Relaxed structures from a DFT study of Mn substituting for Si at the (103)[010] symmetric tilt grain boundary in C11b MoSi2

They can include metastable forms and reference structures, such as a clean host or a free molecule. Learned potentials proposed many of the starting structures, and made any amorphous part.

A slab (MnMo60Si119, net moment 2.5 μB), relaxed in r2SCAN with the first 15 atoms held:
180
Lattice="8.0044 6.1925 0 -8.0044 6.1925 0 0 0 35.27" pbc="T T F"
Si -2.403 2.334 18.648
Si 0.799 2.334 18.648
Mo -4.004 4.343 18.646
Mo -0.802 4.343 18.646
Mo 2.4 4.343 18.646
Mo 5.601 4.343 18.646
Si -5.604 6.364 18.648
Si -2.403 6.364 18.648
Si 0.799 6.364 18.648
Si 4 6.364 18.648
Si 7.202 6.364 18.648
Si -4.004 8.526 18.648
Si -0.802 8.526 18.648
Si 2.4 8.526 18.648
Mo 0.799 10.535 18.646
Si -2.4 3.868 6.497
Si 0.802 3.868 6.497
Si 4.003 3.868 6.497
Si -0.799 10.06 6.497
Si 2.403 10.06 6.497
Mo -0.796 1.836 6.614
Si -7.203 6.069 6.579
Si -4.001 6.069 6.579
Si -0.8 6.069 6.579
Si 2.402 6.069 6.579
Si 5.604 6.069 6.579
Mo -5.599 8.028 6.613
Mo -2.397 8.028 6.613
Mo 0.805 8.028 6.613
Mo 4.007 8.028 6.613
Si -2.399 2.272 8.515
Si 0.802 2.272 8.515
Mo -4.002 4.356 8.53
Mo -0.801 4.356 8.53
Mo 2.401 4.356 8.53
Mo 5.603 4.356 8.53
Si -5.602 6.414 8.541
Si -2.4 6.414 8.541
Si 0.802 6.414 8.541
Si 4.003 6.414 8.541
Si 7.205 6.414 8.541
Si -4 8.464 8.515
Si -0.798 8.464 8.515
Si 2.403 8.464 8.515
Mo 0.8 10.549 8.53
Si -5.602 4.769 10.541
Si -2.401 4.769 10.541
Si 0.801 4.769 10.541
Si 4.003 4.769 10.541
Si -0.8 10.961 10.541
Mo 0.801 0.632 10.582
Si -0.8 2.69 10.564
Si 2.402 2.69 10.564
Mo -4.002 6.824 10.582
Mo -0.8 6.825 10.582
Mo 2.402 6.824 10.582
Mo 5.604 6.824 10.582
Si -2.401 8.882 10.564
Si 0.801 8.882 10.564
Si 4.003 8.882 10.564
Si -0.8 1.048 12.57
Mo -2.401 3.105 12.588
Mo 0.801 3.105 12.588
Mo 4.003 3.105 12.588
Si -4.002 5.161 12.594
Si -0.8 5.161 12.594
Si 2.402 5.161 12.594
Si 5.604 5.161 12.594
Si -5.602 7.241 12.57
Si -2.401 7.241 12.57
Si 0.801 7.241 12.57
Si 4.003 7.241 12.57
Mo -0.8 9.297 12.588
Mo 2.402 9.297 12.588
Si 0.801 11.354 12.594
Si 0.801 1.443 14.617
Si -4.002 3.528 14.59
Si -0.8 3.528 14.59
Si 2.402 3.528 14.59
Mo -5.603 5.584 14.612
Mo -2.401 5.584 14.612
Mo 0.801 5.584 14.613
Mo 4.002 5.584 14.612
Mo 7.204 5.584 14.613
Si -4.002 7.635 14.616
Si -0.8 7.635 14.617
Si 2.401 7.635 14.616
Si 5.603 7.635 14.616
Si -2.401 9.72 14.59
Si 0.801 9.72 14.59
Mo -0.799 1.863 16.629
Mo 2.402 1.864 16.629
Si -2.402 3.92 16.627
Si 0.8 3.92 16.627
Si 4.002 3.92 16.628
Si -7.204 5.997 16.629
Si -4.002 5.997 16.629
Si -0.8 5.997 16.629
Si 2.402 5.997 16.628
Si 5.603 5.997 16.629
Mo -2.4 8.056 16.629
Mo 0.802 8.056 16.629
Mo 4.003 8.056 16.629
Si -0.8 10.112 16.627
Si 2.401 10.112 16.627
Mo -0.804 1.862 20.659
Mo 2.397 1.863 20.659
Si -2.404 3.919 20.671
Si 0.797 3.919 20.671
Si 3.999 3.919 20.671
Si -7.208 5.996 20.67
Si -4.005 5.996 20.671
Si -0.803 5.996 20.67
Si 2.399 5.997 20.669
Si 5.6 5.997 20.669
Mo -2.407 8.055 20.659
Mo 0.795 8.054 20.659
Mo 3.997 8.055 20.658
Si -0.804 10.111 20.67
Si 2.397 10.112 20.671
Si 0.8 1.443 22.685
Si -4.006 3.526 22.708
Si -0.8 3.524 22.709
Si 2.398 3.525 22.707
Mo -5.61 5.584 22.678
Mo -2.402 5.584 22.678
Mo 0.799 5.584 22.681
Mo 3.999 5.587 22.681
Mo 7.199 5.584 22.68
Si -4.005 7.633 22.685
Si -0.806 7.635 22.685
Si 2.397 7.637 22.682
Si 5.601 7.637 22.682
Si -2.404 9.718 22.706
Si 0.794 9.716 22.709
Si -0.808 1.062 24.726
Mo -2.403 3.109 24.692
Mo 0.802 3.109 24.694
Mo 3.999 3.118 24.691
Si -4.005 5.173 24.706
Si -0.799 5.169 24.705
Si 2.402 5.168 24.71
Si 5.596 5.168 24.71
Si -5.605 7.244 24.737
Si -2.405 7.244 24.737
Si 0.802 7.255 24.727
Si 3.999 7.254 24.725
Mo -0.808 9.301 24.693
Mo 2.396 9.302 24.692
Si 0.792 11.362 24.705
Mo 0.784 0.635 26.732
Mo -4.005 6.796 26.7
Mo -0.79 6.827 26.732
Mo 5.597 6.85 26.738
Mo 2.401 6.85 26.741
Si 3.999 8.907 26.738
Si -0.778 2.692 26.752
Si 2.459 2.679 26.77
Si 0.807 4.748 26.753
Si 3.999 4.748 26.766
Si -5.616 4.751 26.757
Si -2.395 4.751 26.757
Si -2.463 8.872 26.769
Si 0.77 8.885 26.752
Si -0.813 10.941 26.751
Si -2.402 2.372 28.697
Mo -0.782 4.312 28.667
Mo 2.416 4.338 28.658
Mo 5.586 4.34 28.657
Mo -4.005 4.361 28.663
Si 2.395 8.567 28.696
Mo 0.773 10.506 28.667
Si 0.936 2.338 28.753
Si -2.3 6.35 28.773
Si -5.707 6.354 28.77
Si 0.814 6.351 28.767
Si 4.002 6.381 28.755
Si 7.179 6.354 28.764
Si -0.939 8.53 28.755
Mn -4 8.265 29.078

A slab (MnMo60Si119, net moment 3.4 μB), relaxed in r2SCAN with the first 15 atoms held:
180
Lattice="8.0044 6.1925 0 -8.0044 6.1925 0 0 0 35.27" pbc="T T F"
Si -2.403 2.334 18.648
Si 0.799 2.334 18.648
Mo -4.004 4.343 18.646
Mo -0.802 4.343 18.646
Mo 2.4 4.343 18.646
Mo 5.601 4.343 18.646
Si -5.604 6.364 18.648
Si -2.403 6.364 18.648
Si 0.799 6.364 18.648
Si 4 6.364 18.648
Si 7.202 6.364 18.648
Si -4.004 8.526 18.648
Si -0.802 8.526 18.648
Si 2.4 8.526 18.648
Mo 0.799 10.535 18.646
Si -2.4 3.869 6.497
Si 0.802 3.869 6.497
Si 4.003 3.869 6.497
Si -0.799 10.061 6.497
Si 2.403 10.061 6.497
Mo -0.796 1.836 6.613
Si -7.204 6.07 6.579
Si -4.002 6.07 6.579
Si -0.8 6.07 6.579
Si 2.402 6.07 6.579
Si 5.604 6.07 6.579
Mo -5.599 8.028 6.613
Mo -2.397 8.029 6.613
Mo 0.805 8.028 6.613
Mo 4.007 8.029 6.613
Si -2.4 2.272 8.514
Si 0.802 2.272 8.514
Mo -4.003 4.357 8.53
Mo -0.801 4.357 8.53
Mo 2.401 4.357 8.53
Mo 5.603 4.357 8.529
Si -5.602 6.414 8.541
Si -2.4 6.414 8.541
Si 0.802 6.414 8.541
Si 4.003 6.414 8.541
Si 7.205 6.414 8.541
Si -4 8.465 8.514
Si -0.799 8.465 8.514
Si 2.403 8.465 8.514
Mo 0.8 10.549 8.53
Si -5.602 4.769 10.541
Si -2.401 4.769 10.541
Si 0.801 4.769 10.541
Si 4.003 4.769 10.541
Si -0.8 10.962 10.541
Mo 0.801 0.632 10.582
Si -0.8 2.69 10.564
Si 2.402 2.69 10.564
Mo -4.002 6.825 10.582
Mo -0.8 6.825 10.582
Mo 2.402 6.825 10.582
Mo 5.604 6.825 10.582
Si -2.401 8.883 10.564
Si 0.801 8.883 10.564
Si 4.003 8.883 10.564
Si -0.8 1.049 12.57
Mo -2.401 3.105 12.588
Mo 0.801 3.105 12.588
Mo 4.003 3.105 12.588
Si -4.002 5.162 12.594
Si -0.8 5.162 12.594
Si 2.402 5.162 12.594
Si 5.603 5.162 12.594
Si -5.602 7.241 12.57
Si -2.401 7.241 12.57
Si 0.801 7.241 12.57
Si 4.003 7.241 12.57
Mo -0.8 9.298 12.588
Mo 2.402 9.298 12.587
Si 0.801 11.354 12.594
Si 0.801 1.443 14.616
Si -4.002 3.528 14.59
Si -0.8 3.528 14.59
Si 2.402 3.528 14.59
Mo -5.603 5.585 14.612
Mo -2.401 5.585 14.613
Mo 0.801 5.585 14.612
Mo 4.002 5.585 14.613
Mo 7.204 5.585 14.613
Si -4.002 7.636 14.616
Si -0.8 7.636 14.616
Si 2.401 7.636 14.616
Si 5.603 7.636 14.616
Si -2.401 9.721 14.59
Si 0.801 9.721 14.59
Mo -0.799 1.864 16.63
Mo 2.403 1.864 16.627
Si -2.402 3.92 16.627
Si 0.801 3.92 16.627
Si 4.002 3.92 16.627
Si -7.203 5.998 16.629
Si -4.003 5.997 16.629
Si -0.8 5.998 16.629
Si 2.401 5.998 16.628
Si 5.603 5.997 16.628
Mo -2.4 8.056 16.63
Mo 0.801 8.056 16.627
Mo 4.003 8.056 16.63
Si -0.8 10.112 16.627
Si 2.401 10.112 16.627
Mo -0.807 1.864 20.66
Mo 2.395 1.862 20.654
Si -2.405 3.922 20.674
Si 0.796 3.92 20.669
Si 3.999 3.92 20.669
Si -7.209 5.996 20.671
Si -4.005 5.998 20.671
Si -0.804 5.998 20.671
Si 2.4 5.996 20.671
Si 5.6 5.997 20.671
Mo -2.406 8.053 20.659
Mo 0.798 8.054 20.654
Mo 3.999 8.057 20.661
Si -0.804 10.112 20.669
Si 2.4 10.113 20.669
Si 0.796 1.442 22.683
Si -4.006 3.525 22.709
Si -0.803 3.525 22.709
Si 2.396 3.526 22.699
Mo -5.606 5.583 22.681
Mo -2.405 5.593 22.696
Mo 0.796 5.584 22.68
Mo 3.999 5.588 22.682
Mo 7.2 5.587 22.682
Si -4.003 7.636 22.686
Si -0.806 7.636 22.686
Si 2.399 7.634 22.683
Si 5.6 7.635 22.685
Si -2.405 9.719 22.699
Si 0.8 9.719 22.699
Si -0.808 1.054 24.733
Mo -2.405 3.109 24.694
Mo 0.798 3.109 24.693
Mo 3.967 3.12 24.66
Si 5.6 5.142 24.73
Si -4.006 5.172 24.71
Si -0.804 5.172 24.71
Si 2.398 5.171 24.706
Si -5.607 7.248 24.726
Si 0.798 7.248 24.726
Si 4.003 7.246 24.733
Mo -0.771 9.312 24.659
Mo 2.397 9.302 24.693
Si 0.797 11.364 24.706
Si -2.405 7.283 24.779
Mo 0.795 0.642 26.739
Si -0.787 2.707 26.733
Si 2.433 2.696 26.741
Mo 2.399 6.835 26.74
Si 0.761 8.888 26.741
Si 3.983 8.9 26.732
Si -5.619 4.746 26.759
Si -2.404 4.746 26.762
Si 0.81 4.746 26.758
Si 4.009 4.751 26.783
Mo -4.038 6.801 26.757
Mo -0.771 6.8 26.755
Mo 5.599 6.857 26.755
Mn -2.403 8.938 26.758
Si -0.812 10.944 26.782
Si 0.81 2.343 28.714
Si -2.403 2.391 28.671
Mo -4.017 4.323 28.665
Mo -0.787 4.322 28.665
Mo 2.388 4.322 28.683
Mo 5.604 4.396 28.739
Si -2.403 6.369 28.75
Si 2.39 8.537 28.712
Si -3.955 8.578 28.698
Si -0.855 8.572 28.702
Mo 0.81 10.513 28.683
Si -5.637 6.363 28.781
Si 0.824 6.364 28.78
Si 3.966 6.378 28.759
Si 7.234 6.379 28.76
